According to HSE06, the (C_O–C_Si) defect complex in α-quartz silica (charge -1, spin 1/2, about C1 symmetry, nucleus: O with 2 Si at 1.58 to 1.65 Å, 2.66 Å from the atom with the most spin) (remark: this charge is never the stable one) has a ¹⁷O Fermi contact term of -11.0 MHz, an electron–nuclear dipolar coupling constant T for ¹⁷O (A∥ = A_iso + 2T) of -2.64 MHz, an electric quadrupole interaction constant eQV_zz/h of O-17 of -5.89 MHz, a quadrupole asymmetry parameter of 0.27, a ∫(ρ↑ − ρ↓) dV over the atom's Voronoi cell of 0.016 electrons and a N_s↑ − N_s↓ in the atom's PAW sphere of 0.001 electrons.
According to PBEsol on HSE06 geometries, Al on Zr's site in HfZrO4 (Pc) (polar orthorhombic phase, Hf and Zr in alternate (001) planes, charge +1, spin 1, about C1 symmetry, nucleus: O with 1 Al at 1.95 Å, 1 Zr at 2.05 Å and 1 Hf at 2.19 Å, 2.4 Å from the atom with the most spin) (remark: a lower, rearranged state exists) has a ¹⁷O Fermi contact term of -12.0 MHz, an electron–nuclear dipolar coupling constant T for ¹⁷O (A∥ = A_iso + 2T) of -14.4 MHz, an electric quadrupole interaction constant eQV_zz/h of O-17 of -2.10 MHz and a ∫(ρ↑ − ρ↓) dV over the atom's Voronoi cell of 0.229 electrons.
According to HSE06, a vacancy of O in cubic Y2O3 (Ia-3) (charge +1, spin 1/2, about C1 symmetry, nucleus: O with 4 Y at 2.24 to 2.34 Å, 4.54 Å from the atom with the most spin) has a ¹⁷O Fermi contact term of -8.09 MHz, an electron–nuclear dipolar coupling constant T for ¹⁷O (A∥ = A_iso + 2T) of -2.22 MHz, an electric quadrupole interaction constant eQV_zz/h of O-17 of 0.63 MHz, a quadrupole asymmetry parameter of 0.66, a ∫(ρ↑ − ρ↓) dV over the atom's Voronoi cell of 0.033 electrons and a N_s↑ − N_s↓ in the atom's PAW sphere of 0.001 electrons.
At the DD-PBE0 on HSE06 geometries level, Ru_Zn in zinc oxide (charge +3, spin 1/2, about Cs symmetry, nucleus: O with 4 Zn at 1.93 to 1.99 Å, 3.95 Å from the atom with the most spin, mean of 2 alike) shows a ¹⁷O Fermi contact term of -2.90 MHz, an electron–nuclear dipolar coupling constant T for ¹⁷O (A∥ = A_iso + 2T) of -1.29 MHz, an electric quadrupole interaction constant eQV_zz/h of O-17 of 0.40 MHz and a ∫(ρ↑ − ρ↓) dV over the atom's Voronoi cell of 0.006 electrons.
At the r2SCAN on HSE06 geometries level, Fe_Al in α-alumina (#167) (charge +2, spin 3/2, about C3 symmetry, nucleus: O with 4 Al at 1.84 to 2.00 Å, 3.51 Å from the atom with the most spin, mean of 3 alike) (remark: in a test radical the isotropic part was over 25% off the all-electron value) shows a ¹⁷O Fermi contact term of -0.98 MHz and an electron–nuclear dipolar coupling constant T for ¹⁷O (A∥ = A_iso + 2T) of -0.74 MHz.
According to PBEsol on HSE06 geometries, Cu_Ti in anatase titanium dioxide (charge -2, spin 1/2, about C2v symmetry, nucleus: O with 2 Ti at 1.86 to 1.93 Å and 1 Cu at 1.96 Å, 1.96 Å from the atom with the most spin, mean of 2 alike) has a ¹⁷O Fermi contact term of -44.1 MHz, an electron–nuclear dipolar coupling constant T for ¹⁷O (A∥ = A_iso + 2T) of -11.6 MHz, an electric quadrupole interaction constant eQV_zz/h of O-17 of -2.61 MHz and a ∫(ρ↑ − ρ↓) dV over the atom's Voronoi cell of 0.073 electrons.
At the r2SCAN on HSE06 geometries level, C_O in monoclinic hafnium oxide (#14) (charge +1, spin 1/2, on the O site with 3 Hf at a mean 2.08 Å, about C1 symmetry, nucleus: O with 3 Hf at 2.05 to 2.13 Å, 2.72 Å from the atom with the most spin) (remark: in a test radical the isotropic part was over 25% off the all-electron value) shows a ¹⁷O Fermi contact term of -10.5 MHz and an electron–nuclear dipolar coupling constant T for ¹⁷O (A∥ = A_iso + 2T) of -4.39 MHz.
According to HSE06, F on O's site next to interstitial H in Si2N2O (Cmc21) (charge -1, spin 1/2, about Cs symmetry, nucleus: O with 2 Si at 1.62 Å, 3.32 Å from the atom with the most spin) (remark: this charge is never the stable one) has a ¹⁷O Fermi contact term of -5.77 MHz, an electron–nuclear dipolar coupling constant T for ¹⁷O (A∥ = A_iso + 2T) of -1.87 MHz, an electric quadrupole interaction constant eQV_zz/h of O-17 of -5.24 MHz, a quadrupole asymmetry parameter of 0.10, a ∫(ρ↑ − ρ↓) dV over the atom's Voronoi cell of 0.027 electrons and a N_s↑ − N_s↓ in the atom's PAW sphere of 0.001 electrons.
According to r2SCAN on HSE06 geometries, the (Mg_In–Vac_O) defect complex in bixbyite indium oxide (#206) (charge +2, spin 1/2, on the In site with 6 O at a mean 2.19 Å, about C1 symmetry, nucleus: O with 1 Mg at 2.03 Å and 2 In at 2.26 to 2.27 Å, with the most spin) (remark: in a test radical the isotropic part was over 25% off the all-electron value) has a ¹⁷O Fermi contact term of -79.9 MHz and an electron–nuclear dipolar coupling constant T for ¹⁷O (A∥ = A_iso + 2T) of -85.4 MHz.
At the DD-PBE0 on HSE06 geometries level, P_O in β-gallium oxide (charge 0, spin 1/2, on the O site with 3 Ga at a mean 1.91 Å, about Cs symmetry, nucleus: O with 3 Ga at 1.84 to 1.96 Å, 3.16 Å from the atom with the most spin, mean of 2 alike) (remark: this charge is never the stable one) shows a ¹⁷O Fermi contact term of -18.3 MHz, an electron–nuclear dipolar coupling constant T for ¹⁷O (A∥ = A_iso + 2T) of -3.90 MHz, an electric quadrupole interaction constant eQV_zz/h of O-17 of 6.69 MHz and a ∫(ρ↑ − ρ↓) dV over the atom's Voronoi cell of 0.027 electrons.
According to PBEsol on HSE06 geometries, interstitial N in InGaZnO4 (P2/m) (Ga and Zn ordered in rows, charge +1, spin 1, about Cs symmetry, nucleus: O with 1 Ga at 1.93 Å and 3 In at 2.19 to 2.23 Å, 2.66 Å from the atom with the most spin) (remark: this charge is never the stable one) has a ¹⁷O Fermi contact term of -6.54 MHz, an electron–nuclear dipolar coupling constant T for ¹⁷O (A∥ = A_iso + 2T) of 1.97 MHz, an electric quadrupole interaction constant eQV_zz/h of O-17 of 1.04 MHz and a ∫(ρ↑ − ρ↓) dV over the atom's Voronoi cell of 0.047 electrons.
According to DD-PBE0 on HSE06 geometries, Vac_Si in tetragonal hafnium silicate (#141) (charge 0, spin 1, about C1 symmetry, nucleus: O with 1 O at 1.21 Å, part of the defect and with the most spin) (remark: a lower, rearranged state exists; the state is in doubt) has a ¹⁷O Fermi contact term of -48.4 MHz, an electron–nuclear dipolar coupling constant T for ¹⁷O (A∥ = A_iso + 2T) of 51.8 MHz, an electric quadrupole interaction constant eQV_zz/h of O-17 of -8.20 MHz and a ∫(ρ↑ − ρ↓) dV over the atom's Voronoi cell of 1.084 electrons.